Calculated properties

CdCu2O4 (Fd-3m, #227) by DFT (PBEsol) -> calculated E_gap 0.00 eV
Cr2Rh5V (I4/mmm, #139) by DFT (PBEsol) -> calculated E_gap 0.00 eV
CoCu5 (Pm, #6) by HSE12 -> calculated E_gap 0.00 eV
N2SeTh2(11-20) slab (P-3m1, #164), 8.0 Å thick by HSE06 hybrid DFT -> calculated E_gap 2.44 eV
Au4Cs3K (Im-3m, #229) by DFT (PBEsol) (remark: doubtful: the gap is so narrow that the bands may be crossed or inverted) -> calculated E_gap 0.07 eV
Co2CuTi2(100) slab (P4/mbm, #127), 13.3 Å thick by HSE06 hybrid DFT -> calculated E_gap 0.00 eV
AsLi2NaO4(110) slab (Pmn2_1, #31), 8.4 Å thick by r2SCAN meta-GGA -> calculated E_gap 4.77 eV
GeNi2SiTi2(010) slab (Pmc2_1, #26), 21.1 Å thick by r²SCAN-L -> calculated E_gap 0.00 eV
Mg5Au4Ge (P4/mmm) by DFT (PBEsol) -> calculated E_gap 0.00 eV
Br2ORb4(100) slab (I4/mmm, #139), 5.4 Å thick by HSE03 -> calculated E_gap 1.67 eV
Al2Ca3Si2(010) slab (Immm, #71), 4.5 Å thick by HSE06 hybrid DFT -> calculated E_gap 0.00 eV
SSe7Sn3V (Pm, #6), free-standing 2D crystal, 1 monolayer by HISS -> calculated E_gap 0.67 eV